Calculated properties

1. H₂* dissociation to 2 H* on Mo(110) pre-covered with 5.3 Cl atoms/nm², in-plane cell area 1.12 nm²: RPBE//rev-vdW-DF2 (remark: not checked against measurements) reaction energy (each species adsorbed separately) -0.99 eV
2. the reaction CCHCHCHC* → CCHCHCC* + H* on Ru(10-15): rev-vdW-DF2 (remark: not checked against measurements) reaction energy (each species adsorbed separately) 0.16 eV
3. methylated amorphous SiO2 (a model of SiOCH), with 2.8 Si-CH3 and 1.4 OH per nm², carrying the product of O-H* + Ru(EtCp)(dmpd) → O-Ru(EtCp)* + Hdmpd, reaction Ru(EtCp)* + H2 → RuH* + EtCpH, A = 1.45 nm² per cell: ωB97M-V//r2SCAN+rVV10 (remark: not checked against measurements; one patch of a glass that a learned potential made; the precursor's own reaction is doubtful; the slab may have a lower form) reaction energy (from the separated reactants to the separated products, with the surface annealed) 2.87 eV